Computed values

Formula & Symmetry & System & Method & Result \\
\hline
Ag2FeF6 & C2/m & (001) surface, ending in half a plane of Ag over 3 F & r2SCAN meta-GGA & moment within spheres of topmost atoms (Fe) 3.79 μB \\
FeNb4S8 & P63/mmc, No. 194 & (10-10) facet, outermost layer a half layer of Nb, subsurface 2 S, 2 S, FeNb2, 2 S, 2 S, 2 Nb and 2 S & r2SCAN meta-GGA & moment within spheres of topmost atoms (Fe) 3.41 μB \\
HfV2Ga4 & I4/mmm, No. 139 & (101) facet, outermost layer 2 Ga, subsurface V & r2SCAN meta-GGA & moment within spheres of topmost atoms (V) 1.81 μB \\
Co2B2O5 & P-1 & (10-1) surface, ending in O over CoB & r2SCAN+U & moment within spheres of topmost atoms (Co) 2.51 μB \\
C14 Laves phase TiFe2 & P63/mmc, No. 194 & (0001) facet, outermost layer a half layer of Fe, subsurface Ti & r2SCAN meta-GGA & moment within spheres of topmost atoms (Fe) 2.93 μB; moment within spheres of topmost atoms (Ti) 1.42 μB \\
Sr2MnZrS5 & Cmc21, No. 36 & (010) facet, outermost layer a half layer of S, subsurface MnS & r2SCAN meta-GGA & moment within spheres of topmost atoms (Mn) 4.04 μB \\
Ti2Co3Ga & P-3m1 & (10-10) surface, ending in TiCo2Ga over Ti2Co2 & r2SCAN meta-GGA & moment within spheres of topmost atoms (Co) 1.43 μB; moment within spheres of topmost atoms (Ti) 0.46 μB \\
CdCl2-type NiI2 & - & (10-110) facet, outermost layer I, subsurface Ni & r2SCAN+U+rVV10 & moment within spheres of topmost atoms (Ni) 1.54 μB \\
LaInIrO6 & P-31c & (10-10) surface, ending in In (out of InIrO2) over 2 O, IrO2 (out of InIrO2), 2 O, 2 La, 2 O and InIrO2 & r2SCAN meta-GGA & moment within spheres of topmost atoms (Ir) 1.11 μB \\
Sc3ZrCu4 & P4/mmm, No. 123 & (110) facet, outermost layer Sc3ZrCu4, subsurface Sc3ZrCu4 & r2SCAN meta-GGA & moment within spheres of topmost atoms (Zr) 0.23 μB \\
HfVF6 & C2/m & (100) surface, ending in half a plane of F over 2 F and HfV & r2SCAN+U & moment within spheres of topmost atoms (V) 2.24 μB \\
Sc6CoAl2 & P-62m, No. 189 & (10-10) facet, outermost layer Sc, subsurface Al & r2SCAN meta-GGA & moment within spheres of topmost atoms (Co) 0.93 μB \\